Compound & System & Functional & Remark & Shortest distance from the molecule's O to an inhibitor's H [Å] & Height of the precursor's Mo above the undisturbed layer's top heavy atom [Å] & Net Bader charge of the adsorbed molecule [e] \\
\hline
clean Mo(110) & Mo(CO)6 adsorbed on a full inhibitor layer of 1-octanethiol (bound by OctSH → C8H17S* + ½ H2; 5.9 per nm²), 1.54 nm² surface unit cell & r2SCAN+rVV10 & - & 2.61 & 3.9 & -0.07 \\
clean W(110) & MoO2Cl2 adsorbed on a full inhibitor layer of acetylacetone (enol) (bound by Hacac → C5H7O2* + ½ H2; 2.7 per nm²), 1.48 nm² surface unit cell & r2SCAN+rVV10 & it binds more strongly between the inhibitors & 2.28 & 2.4 & -0.38 \\